rev-vdW-DF2 run on TiBr adsorbate on (021)-oriented C49 TiSi2 terminated by its Si plane (lattice constants a < c < b) (remark: this method missed its lab check) finished: E_form (ref. Ti(s), HBr(g), H2(g)) = -2.70 eV